Simulation summary

Formula & Symmetry & System & Method & Remark & Result \\
\hline
GdCuAs$_2$ & P4/nmm, #129 & (100) face, film 3.9 angstroms in thickness & PBE & doubtful & N(E) within ~0.2 eV of E$_F$ 0.441 states/eV per atom; degree of spin polarisation around E$_F$ -38.39 % \\
ordered TiGe$_{0.5}$Si$_{1.5}$ & C2, #5 & (100) face, film 4.2 angstroms in thickness & PBE & - & N(E) within ~0.2 eV of E$_F$ 0.618 states/eV per atom \\